Task: estimate the HSE06 (partly with r2SCAN force constants) + T-matrix and Boltzmann transport result for interstitial Fe in wurtzite GaN in P63mc (charge +2, 4 unpaired electrons, no free-carrier scattering, 1e20 defects/cm³, averaged over directions) (remark: the same calculation in r2SCAN missed its lab check on dopants that give free carriers; the defect's scattering is probably a little low; leaves out scattering by the defect's spin or reorientation; the force constants are rough).
Answer: lattice thermal conductivity at 300 K (free paths limited by boundaries to 20 nm) 14.1 W/(m K), lattice thermal conductivity at 300 K (free paths limited by boundaries to 100 nm) 26.6 W/(m K) and lattice thermal conductivity at 300 K (free paths limited by boundaries to 1000 nm) 45.8 W/(m K)